DFT results

According to r2SCAN, Y₇TbH₁₆ (#225) has a compression modulus of 85 GPa.
According to r2SCAN+rVV10, Nb₂AlScTe₆ (#14) has a density of 6.14 g/cm^3, an energy above the lowest-energy combination of other phases of 65 meV/atom, an energy of cohesion of 4.37 eV atom⁻¹ and a density of states at the Fermi level of 0.46 per eV per atom.
According to r2SCAN, CoVWN4 (P3m1) has a heat of formation of -0.5 eV atom⁻¹.
At the r2SCAN level, Hf₃MgNaN₅ (#8) shows a shear modulus μ of 136 GPa and a Young modulus of 328 GPa.
At the r2SCAN level, MoSc₂N (#129) shows a density of 5.48 g/cm^3, an energy above the lowest-energy combination of other phases of 25 meV/atom, an energy of cohesion of 5.69 eV atom⁻¹ and a density of states at the Fermi level of 0.41 per eV per atom.
According to r2SCAN+rVV10, Au₂O₂F₆ (#4) has a mean atomic volume of 15 Å3/atom.
At the r2SCAN+rVV10 level, CuYTl₂Se₃ (#194) shows a net magnetic moment μ of 0.0 μB/atom.
According to r2SCAN+rVV10, SnInSiN₃ (#4) has a heat of formation of -0.5 eV atom⁻¹.